r2SCAN+rVV10 run on KBiGeTe3 (space group P3m1) finished: electric field gradient (EFG) V_zz at potassium nuclei = -1.14 ×10²¹ V/m², K quadrupolar asymmetry parameter η_Q = 0.00, magnitude of e²qQ/h at the K site = 1.66 MHz, highest ν_NQR(K) = 0.828 MHz, electric field gradient (EFG) V_zz at bismuth nuclei = 4.21 ×10²¹ V/m², Bi quadrupolar asymmetry parameter η_Q = 0.00
r²SCAN run on TlHP2O7 (space group P21/c) finished: C11 = 65.0 GPa, C12 = 41.0 GPa, C13 = 41.3 GPa, C22 = 114 GPa, C23 = 53.0 GPa, C33 = 78.1 GPa
r²SCAN run on Sc4CoPt2Zn (space group R-3m) finished: slope of ln(magnetic moment) vs. ln(volume) = 0.83, B = 122 GPa
r²SCAN run on Nb3CrB7 (space group Cmcm) finished: average net Bader charge per Nb atom = 1.40 e, average net Bader charge per Cr atom = 0.85 e, average net Bader charge per B atom = -0.72 e
r2SCAN+U run on BaSrMnWO6 (space group F-43m) finished: magnitude of the spin contribution to the manganese magnetic moment in the presence of SOC = 4.20 μ_B
r²SCAN run on BaAu2SnGe (space group P4/nmm) finished: bulk modulus K = 70 GPa
r2SCAN+rVV10 run on C6H12N2O7Te (space group P-1) finished: mean C Bader volume = 8.9 Å^3, mean H Bader volume = 3.2 Å^3, mean O Bader volume = 16.9 Å^3, mean N Bader volume = 15.3 Å^3, mean Te Bader volume = 8.4 Å^3
r2SCAN+rVV10 run on V2OF8 (space group P2/c) finished: V 3d PDOS per atom integrated over occupied states = 2.7, band center ε_3d − E_VBM of occupied V states = -3.57 eV, O 2p PDOS per atom integrated over occupied states = 4.6, band center ε_2p − E_VBM of occupied O states = -1.54 eV, F 2p PDOS per atom integrated over occupied states = 5.4, band center ε_2p − E_VBM of occupied F states = -2.29 eV
r²SCAN run on HoAl (space group Pbcm) finished: reflectance at 450 nm = 50 %, reflectance at 550 nm = 54 %, reflectance at 633 nm = 57 %, reflectance at 650 nm = 58 %
r2SCAN+rVV10 shifted to the HSE06 gap run on KCeZnSe3 (space group Cmcm) finished: refractive index in the long-wavelength limit = 2.14, high-frequency dielectric constant ε_∞ = 4.59, index of refraction n for 589 nm light = 2.21, optical birefringence (λ → ∞) = 0.103, birefringence at 589 nm = 0.119, constringence = 23
r2SCAN+rVV10 shifted to the HSE06 gap run on silver dicyanamide (space group Pnma) finished: refractive index along the a axis at 589 nm = 2.37, RI at 589 nm (along b) = 1.68, n_c(589 nm) = 1.88
r2SCAN+SOC run on CaAg2F8 (space group C2/c) finished: magnitude of the valence-band spin splitting = 0.00 meV, valence-band spin-splitting constant = 0.00 eV Å, conduction-band spin splitting = 0.00 meV, conduction band spin splitting parameter α_c = 0.00 eV Å
r²SCAN run on VNi6Sn (space group P4/mmm) (remark: metallic, and in good metals electrons carry most of the heat) finished: ratio of bulk to shear moduli (K/G) = 2.23, longitudinal speed of sound = 5.99 km s⁻¹, transverse sound velocity = 3.17 km s⁻¹, average acoustic velocity = 3.54 km s⁻¹, Debye temperature θ_D = 465 K, glass limit of κ_lat = 1.3 W/m·K
HSE06 run on Ba6RhSe2Br3 (space group C2/m) finished: calculated E_gap = 0.00 eV
r2SCAN+rVV10 run on CuPS3 (space group R-3) finished: electric field gradient (EFG) V_zz at sulfur nuclei = 15.9 ×10²¹ V/m², S quadrupolar asymmetry parameter η_Q = 0.08, magnitude of e²qQ/h at the S site = 26.7 MHz, highest ν_NQR(S) = 13.4 MHz
r2SCAN+rVV10 run on K3NpS4 (space group P2/c) finished: separation of the two highest valence bands in the VBM spin channel = 0.03 eV
r²SCAN run on ScAu2Sb (space group P4/mmm) finished: real part of the dielectric function at 633 nm = -4.6, ε″(633 nm) = 19
r2SCAN+U run on Rb2MgV3F12 (space group C2/m) finished: magnitude of e²qQ/h at the Mg site = 2.85 MHz, highest ν_NQR(Mg) = 0.806 MHz
r2SCAN+U run on Li2CoMn3O8 (space group R-3m) finished: minimum Mn–O interatomic distance = 1.90 Å, minimum Li–O interatomic distance = 1.91 Å, minimum Co–O interatomic distance = 2.07 Å
r²SCAN run on RuRh (space group P-6m2) finished: bare Drude plasma energy = 7.71 eV, smallest principal value of unscreened ħω_p = 7.17 eV, lowest plasmon excitation energy = 10.08 eV, −ε′/ε″ (633 nm) = 0.37, α_s (opaque sample) = 23 %, visible light transmission (VLT) through a 10 nm film = 7 %
r2SCAN+rVV10 run on La4AuAsS2 (space group P2/m) finished: average net Bader charge per La atom = 1.59 e, average net Bader charge per Au atom = -1.55 e, average net Bader charge per As atom = -1.79 e, average net Bader charge per S atom = -1.52 e
r²SCAN run on CaMg2Rh2 (space group P4/mbm) finished: electric field gradient (EFG) V_zz at calcium nuclei = 5.90 ×10²¹ V/m², Ca quadrupolar asymmetry parameter η_Q = 0.00, magnitude of e²qQ/h at the Ca site = 5.82 MHz, highest ν_NQR(Ca) = 1.25 MHz, electric field gradient (EFG) V_zz at magnesium nuclei = -0.65 ×10²¹ V/m², Mg quadrupolar asymmetry parameter η_Q = 0.86
r2SCAN+rVV10 run on CaMg3Br8 (space group R-3m) finished: magnitude of e²qQ/h at the Mg site = 1.35 MHz, highest ν_NQR(Mg) = 0.368 MHz
r2SCAN+U run on AcWO4 (space group C2/c) finished: electric field gradient (EFG) V_zz at actinium nuclei = 27.9 ×10²¹ V/m², Ac quadrupolar asymmetry parameter η_Q = 0.88, electric field gradient (EFG) V_zz at tungsten nuclei = 9.72 ×10²¹ V/m², W quadrupolar asymmetry parameter η_Q = 0.65
r2SCAN+rVV10 run on TlCuScSe3 (space group P2_1/m) finished: mean interband ε″ (800–2500 nm) = 7.2
r²SCAN run on Ir4PtGa5 (space group P4/mmm) finished: bare Drude plasma energy = 5.86 eV, smallest principal value of unscreened ħω_p = 5.58 eV, lowest plasmon excitation energy = 20.40 eV, −ε′/ε″ (633 nm) = 0.14, α_s (opaque sample) = 41 %, visible light transmission (VLT) through a 10 nm film = 35 %
r²SCAN run on BaNi5 (space group P6/mmm) finished: ε_2^inter(0.5 eV) = 51, ε_2^inter(0.75 eV) = 33, ε_2^inter(1 eV) = 33, ε_2^inter(1.25 eV) = 35, ε_2^inter(1.5 eV) = 30, ε_2^inter(2 eV) = 18
r²SCAN run on SrCuGa2Si (space group Imm2) finished: V/N = 18.9 Å3/atom
r²SCAN run on CaPd5B2 (space group Immm) finished: ε_2^inter(0.5 eV) = 22, ε_2^inter(0.75 eV) = 33, ε_2^inter(1 eV) = 34, ε_2^inter(1.25 eV) = 27, ε_2^inter(1.5 eV) = 30, ε_2^inter(2 eV) = 25
r²SCAN run on Li3Sc2HfS6 (space group C2/m) finished: magnitude of e²qQ/h at the Hf site = 231 MHz, highest ν_NQR(Hf) = 49.5 MHz
r²SCAN run on PuTiO5 (space group C2/m) finished: electron band mass = 19.00 mₑ
r²SCAN run on Zr2V4Ga3C3 (space group C2/c) finished: minimum V–C interatomic distance = 2.00 Å, minimum Zr–C interatomic distance = 2.31 Å, smallest gallium–gallium separation d_min = 2.63 Å